First-principles data

formula & space group & case & method & result \\
\hline
AlRbO$_{2}$ & Fd$\bar{3}$m, #227 & (111) plane strained biaxially by -0.8% & HSE06@PBE & calculated VBM–CBM gap 5.08 eV \\
IrRuNa$_{4}$O$_{6}$ & C2, #5 & +0.5% strain applied along the [100] axis & PBE & net magnetization 0.25 μ_B/atom \\